Task: estimate the DFT (r2SCAN) result for InB4N5 (space group Imm2, No. 44) (at 3 GPa).
Answer: distance from indium to the furthest atom in its first coordination sphere 2.053 Å and (V − V_0)/V_0 -0.964 %

Task: estimate the DFT (r2SCAN) result for WInO4 (space group Cmmm, No. 65).
Answer: distance from indium to the furthest atom in its first coordination sphere 2.157 Å

Q: What does DFT (r2SCAN) give for In6PSb5 (space group C222, No. 21) (at 0.5 GPa)?
A: The distance from indium to the furthest atom in its first coordination sphere is 2.837 Å and the (V − V_0)/V_0 is -1.034 %.